r²SCAN predicts that AcMn2O6 (P-31m) has a cell volume per atom of 12.6 Å^3/atom.

HSE gives CuAl2Se3I (P1, #1) a cell volume per atom of 26.1 Å^3/atom.